Simulation summary

## α-cristobalite SiO2(101) with 4.9 single silanols per nm², adsorbed product of the step O-Hf(NEtMe)3* + H → O-Hf(NEtMe)2(NMeCHMe)* + H2 (earlier: Hf(NEtMe)4 binds at O-H and loses NEtMe as HNEtMe), coverage 0.61 per nm²
r2SCAN on r2SCAN+rVV10 geometries results
remark: the product may have lower forms
shift of the vacuum level by the adsorbate (relative to the adsorbate-free surface): -0.43 eV

## hydroxylated (0001) surface of α-Al₂O₃ with a bridging OH density of 15.3 nm⁻², intact adsorbed SiH2I2, adsorbed at a surface density of 0.73 × 10¹⁴ per cm²
r2SCAN on r2SCAN+rVV10 geometries results
shift of the vacuum level by the adsorbate (relative to the adsorbate-free surface): 1.47 eV

## 2×1-reconstructed Si(100) slab with both atoms of every dimer singly Cl-terminated, reacted Hf(OMe)4 (turned into C4H12Cl2HfO4 (with Cl2 from the slab, on Si)), adsorbed at a surface density of 0.85 × 10¹⁴ per cm²
r2SCAN on r2SCAN+rVV10 geometries results
remark: other products may be lower
shift of the vacuum level by the adsorbate (relative to the adsorbate-free surface): -0.55 eV

## hydroxylated monoclinic HfO2(-111), with 2.3 terminal OH and 2.3 bridging OH per nm², adsorbed product of the step (O)2HfCl2* + H2O → (O)2HfCl(OH)* + HCl (earlier: HfCl4 binds at O-H and loses Cl as HCl, then the grafted group loses Cl as HCl to another O-H), coverage 0.76 per nm²
r2SCAN on r2SCAN+rVV10 geometries results
remark: the product may have lower forms
shift of the vacuum level by the adsorbate (relative to the adsorbate-free surface): 0.22 eV